DFT (r2SCAN) predicts that the V_Ta–Cl complex in tantalum carbide (space group No. 225) (Cl environment: 5 Ta + 9 C, off-lattice host C) has a shortest chlorine-tantalum distance of 2.48 Å, a shortest chlorine-carbon distance of 2.77 Å, an off-centre distance of chlorine from the closest ideal carbon site (vacated) of 0.16 Å and a distance from Cl to the nearest Ta vacancy of 2.1 Å.